At the GGA-PBEsol level, substitutional Sc (Nb site) at the 1/2⟨111⟩ dislocation of edge character in cubic niobium (No. 229) (b = 1/2⟨111⟩, ξ ∥ ⟨112⟩, (110) glide plane, defect repeated periodically every 8.0 Å along the line) shows a shortest interatomic distance to Sc at the core of 2.88 Å, a Löwdin atomic charge of Sc at the dislocation core of 0.37 e, a distance of the lowest-energy site from the dislocation core centre of 1.8 Å and an excess Voronoi volume of its most stable site in the clean dislocation core of 12.2 %.